HSE06 hybrid DFT run on In3As2Sb (P31m) finished: computed E_gap = 0.00 eV